Computed values

bare monoclinic-phase ZrO₂ (001) substrate, surface Zr atom (bonded to 5 O, and to S of the adsorbate; 0.8 Å below the adsorbate-free surface's top heavy atom) beside reacted EtSH (split into C2H5S (on Zr) and H (on O)), θ = 0.93 nm⁻² | r2SCAN ΔSCF on r2SCAN+rVV10 geometries (remark: its lab check passed, but had no case like this; the surface is metastable, as it has a lower form; other products may be lower; less sure for a transition metal in a compound) | core-level Zr 3d5/2 binding-energy shift (relative to the substrate's own line) -0.22 eV | initial-state part of the Zr 3d5/2 shift (relative to the substrate's own line) -0.19 eV | final-state (screening) part of the Zr 3d5/2 shift (relative to the substrate's own line) -0.03 eV